* Au₂YSi₂ (space group I4/mmm): r²SCAN bulk elastic modulus 127 GPa
* Ta₂CTeS (space group P3m1): r2SCAN+rVV10 second-order elastic constant C11 261 GPa, second-order elastic constant C12 53.4 GPa, second-order elastic constant C13 19.6 GPa, second-order elastic constant C33 81.2 GPa, second-order elastic constant C44 23.4 GPa, second-order elastic constant C14 0.7 GPa